Calculated properties

| crystal | case | theory | remark | Eth (thermochemical, 0 K) [eV] |
|---|---|---|---|---|
| gas-phase reaction e + SiO(OH) → Si(OH) + O⁺ + 2e | - | r2SCAN-D4//ωB97X-D3(BJ) | not checked against measurements | 19.60 |
| gas-phase dissociative ionization e⁻ + Hdmap → (CH3)2NCH2CHCH3⁺ (rearranged) + OH + 2 e⁻ | parent molecule: 1-dimethylamino-2-propanol | ωB97M-V//ωB97X-D3(BJ) | - | 8.90 |
| dissociative electron ionisation of an isolated Zn(O2CH)2 molecule into Zn(O2CH)⁺, neutral O2CH and 2 outgoing electrons | - | r2SCAN-D4//ωB97X-D3(BJ) | not checked against measurements | 12.61 |
| gas-phase dissociative ionization e⁻ + HfCl3(OPh) → HfCl2(OPh) + Cl⁺ + 2 e⁻ | - | B2GP-PLYP-D3(BJ)//ωB97X-D3(BJ) | not checked against measurements | 18.21 |
| O⁻ production by DEA to gas-phase IrOF with IrF as the neutral fragment | - | ωB97M-V//ωB97X-D3(BJ) | not checked against measurements; unsure, as CCSD(T) disagrees; includes a large, rough spin-orbit shift | 4.03 |
| gas-phase reaction e + GeH3(SiH3) → GeH2(SiH3) + H⁺ + 2e | - | ωB97M-V//ωB97X-D3(BJ) | not checked against measurements | 16.89 |
| gas-phase dissociative electron attachment e⁻ + Nb(NtBu) → Nb + NtBu⁻ | - | CCSD(T)//ωB97X-D3(BJ) | not checked against measurements; some of this molecule's thresholds have a large triples correction | 5.21 |
| gas-phase dissociative ionization e⁻ + SnMe(OMe)2 → Sn(OMe)2 + CH3⁺ + 2 e⁻ | - | ωB97M-V//ωB97X-D3(BJ) | not checked against measurements | 10.52 |
| the gas-phase dissociative electron attachment e⁻ + SnOI → SnI + O⁻ | - | r2SCAN-D4//ωB97X-D3(BJ) | not checked against measurements | 2.07 |
| F⁻ production by DEA to gas-phase TaOF with TaO as the neutral fragment | - | PBE0-D3(BJ)//ωB97X-D3(BJ) | not checked against measurements | 2.72 |
| gas-phase dissociative ionization e⁻ + Nb(NtBu)(OH)2 → Nb(NtBu)(OH) + OH⁺ + 2 e⁻ | - | PBE0-D3(BJ)//ωB97X-D3(BJ) | not checked against measurements; a ground state's spin is unsure | 18.17 |
| Cl⁻ production by DEA to gas-phase ReO3Cl with ReO3 as the neutral fragment | - | CCSD(T)//ωB97X-D3(BJ) | not checked against measurements; some of this molecule's thresholds have a large triples correction | 0.63 |
| gas-phase dissociative electron attachment e⁻ + MoMeF5 → MoMeF4⁻ + F | - | PBE0-D3(BJ)//ωB97X-D3(BJ) | not checked against measurements | 0.46 |
| electron-impact cracking of PbH4 gas to PbH3⁺ + H + 2e⁻ | - | PBE0-D3(BJ)//ωB97X-D3(BJ) | not checked against measurements | 10.22 |
| gas-phase dissociative electron attachment e⁻ + SnMe2(OH)2 → SnMe(OH)2 + CH3⁻ | - | PBE0-D3(BJ)//ωB97X-D3(BJ) | not checked against measurements | 2.87 |
| gas-phase dissociative ionization e⁻ + Pt(MeCp)Me2 → PtMe2⁺ + MeCp + 2 e⁻ | - | PBE0-D3(BJ)//ωB97X-D3(BJ) | not checked against measurements | 10.59 |
| O⁻ production by DEA to gas-phase SiOCl(OH) with SiCl(OH) as the neutral fragment | - | CCSD(T)//ωB97X-D3(BJ) | not checked against measurements | 4.15 |
| gas-phase dissociative ionization e⁻ + Cu(NH2)(acac) → Cu(NH2)⁺ + acac + 2 e⁻ | acac: acetylacetonato | ωB97M-V//ωB97X-D3(BJ) | not checked against measurements | 11.07 |
| electron-impact ion-pair formation from gas-phase CH2ClCH2Cl giving rearranged CH2ClCH2⁺ and Cl⁻ | parent molecule: 1,2-dichloroethane | PBE0-D3(BJ)//ωB97X-D3(BJ) | not checked against measurements | 7.65 |
| gas-phase ion-pair formation e⁻ + ZnH(NEtMe) → Zn(NEtMe)⁺ + H⁻ + e⁻ | - | r2SCAN-D4//ωB97X-D3(BJ) | not checked against measurements | 9.81 |
| gas-phase dissociative ionization e⁻ + MgHEt → MgEt + H⁺ + 2 e⁻ | - | B2GP-PLYP-D3(BJ)//ωB97X-D3(BJ) | not checked against measurements | 16.39 |
| gas-phase dissociative ionization e⁻ + MoO2Cl(OMe) → MoO2(OMe)⁺ + Cl + 2 e⁻ | - | ωB97M-V//ωB97X-D3(BJ) | not checked against measurements | 12.91 |
| electron-impact ion-pair formation of Fe⁺ and I⁻ from gas-phase FeI | - | CCSD(T)//ωB97X-D3(BJ) | not checked against measurements; a ground state's spin is unsure | 7.03 |
| gas-phase dissociative electron attachment e⁻ + ScCl2(NHMe) → ScCl(NHMe) + Cl⁻ | - | ωB97M-V//ωB97X-D3(BJ) | not checked against measurements | 1.80 |